First-principles data

F$_{2}$OZn$_{2}$ (space group Ibam) by DFT-HSE06 -> theoretical least direct gap 3.46 eV, theoretical band gap with spin-orbit coupling 3.46 eV
Rb$_{2}$S$_{4}$U (space group I4/mmm) by DFT-HSE06 -> theoretical least direct gap 1.38 eV, theoretical band gap with spin-orbit coupling 0.98 eV, theoretical least direct gap with spin-orbit coupling 0.98 eV